strontium trisulfide (SrS3) (Aea2), (010) face, 8.1 Å film by LDA (remark: doubtful: it includes the strain energy of another functional's geometry) → surface energy σ 0.39 J/m^2
ordered Hf0.2Ti0.8N (I4/mmm) by PBEsol → average volume per atom 9.8 Å³/atom
ScTaO4 (Pmn21) by PBEsol (remark: without LO-TO splitting) → highest optical phonon frequency at Γ 981 1/cm
MgPd3P (P21/m), (010) face, 5.9 Å film by HSE12s → work function 4.22 eV